amorphous Ba₀.₆Si₀.₄O₁.₄ on top of GaAs by r2SCAN meta-GGA (remark: a learned potential made the glass; this method failed its lab check) => insulator density 4.398 g/cm³, insulator's optical permittivity 2.859
amorphous Zr₀.₆Y₀.₄O₁.₈ on top of 4H-SiC by r2SCAN meta-GGA (remark: a learned potential made the glass) => insulator density 5.144 g/cm³, insulator's optical permittivity 4.191
amorphous Zn₀.₈Al₀.₂O₁.₁ on top of GaSb by r2SCAN meta-GGA (remark: a learned potential made the glass; this method failed its lab check) => insulator density 4.559 g/cm³, insulator's optical permittivity 3.520
amorphous Y0.7Al0.3O1.09N0.27 on GaSb by r2SCAN meta-GGA (remark: a learned potential made the glass; this method failed its lab check) => insulator density 4.509 g/cm³, insulator's optical permittivity 3.971
amorphous Ga₀.₈Y₀.₂O₁.₅ on top of GaN by r2SCAN meta-GGA (remark: a learned potential made the glass) => insulator density 5.031 g/cm³, insulator's optical permittivity 3.454
amorphous Hf₀.₇Mg₀.₃O₁.₇ on top of WSe₂ monolayer by r2SCAN meta-GGA (remark: a learned potential made the glass; this method failed its lab check) => insulator density 8.001 g/cm³, insulator's optical permittivity 3.912
amorphous HfₓSi₁₋ₓO₂ (x = 0.7) on top of InGaAs₂ by r2SCAN meta-GGA (remark: a learned potential made the glass; this method failed its lab check) => insulator density 6.655 g/cm³, insulator's optical permittivity 3.374
amorphous Y₀.₇Hf₀.₃ON₀.₄₃ on top of 4H-SiC by r2SCAN meta-GGA (remark: a learned potential made the glass) => insulator density 6.128 g/cm³, insulator's optical permittivity 4.595
amorphous Hf0.6Ga0.4O1.1N0.47 on 4H-SiC by r2SCAN meta-GGA (remark: a learned potential made the glass) => insulator density 7.846 g/cm³, insulator's optical permittivity 4.550
amorphous Y₀.₇Ba₀.₃O₁.₃₅ on top of GaN by r2SCAN meta-GGA (remark: a learned potential made the glass) => insulator density 4.937 g/cm³, insulator's optical permittivity 3.595
amorphous La₀.₆Ta₀.₄O₁.₉ on top of MoS₂ monolayer by r2SCAN meta-GGA (remark: a learned potential made the glass; this method failed its lab check) => insulator density 6.863 g/cm³, insulator's optical permittivity 4.043
amorphous Ga₀.₈Al₀.₂O₁.₅ on top of MoTe₂ monolayer by r2SCAN meta-GGA (remark: a learned potential made the glass; this method failed its lab check) => insulator density 4.537 g/cm³, insulator's optical permittivity 3.220
amorphous Si₀.₉Lu₀.₁O₁.₉₅ on top of Si by r2SCAN meta-GGA (remark: a learned potential made the glass; this method failed its lab check) => insulator density 2.754 g/cm³, insulator's optical permittivity 2.205
amorphous Hf₀.₉Y₀.₁O₁.₁₉N₀.₅₁ on top of 4H-SiC by r2SCAN meta-GGA (remark: a learned potential made the glass) => insulator density 9.063 g/cm³, insulator's optical permittivity 5.039
amorphous Hf₀.₈La₀.₂O₁.₉ on top of GaN by r2SCAN meta-GGA (remark: a learned potential made the glass) => insulator density 8.178 g/cm³, insulator's optical permittivity 4.008
amorphous Sn₀.₇Al₀.₃O₁.₈₅ on top of InGaAs₂ by r2SCAN meta-GGA (remark: a learned potential made the glass; this method failed its lab check) => insulator density 5.359 g/cm³, insulator's optical permittivity 3.628
amorphous Hf0.5La0.5O1.5N0.17 on 4H-SiC by r2SCAN meta-GGA (remark: a learned potential made the glass) => insulator density 7.259 g/cm³, insulator's optical permittivity 4.227
amorphous AlPO₄ on top of SiGe₃ by r2SCAN meta-GGA (remark: a learned potential made the glass; this method failed its lab check) => insulator density 2.137 g/cm³, insulator's optical permittivity 2.068
amorphous Y₀.₆Hf₀.₄O₁.₄₆N₀.₁₆ on top of WS₂ monolayer by r2SCAN meta-GGA (remark: a learned potential made the glass; this method failed its lab check) => insulator density 6.776 g/cm³, insulator's optical permittivity 4.233
amorphous Si₀.₇Ca₀.₃O₁.₀₃N₀.₄₄ on top of GaN by r2SCAN meta-GGA (remark: a learned potential made the glass) => insulator density 2.612 g/cm³, insulator's optical permittivity 2.790
amorphous Si₀.₈Ga₀.₂O₁.₃₈N₀.₃₅ on top of 4H-SiC by r2SCAN meta-GGA (remark: a learned potential made the glass) => insulator density 2.655 g/cm³, insulator's optical permittivity 2.536
amorphous Ta0.9Zn0.1O2.35 on 4H-SiC by r2SCAN meta-GGA (remark: a learned potential made the glass) => insulator density 6.752 g/cm³, insulator's optical permittivity 3.894
amorphous Si0.8Ca0.2O1.8 on 4H-SiC by r2SCAN meta-GGA (remark: a learned potential made the glass) => insulator density 2.312 g/cm³, insulator's optical permittivity 2.234
amorphous Ca0.6Si0.4O1.4 on GaN by r2SCAN meta-GGA (remark: a learned potential made the glass) => insulator density 2.735 g/cm³, insulator's optical permittivity 2.666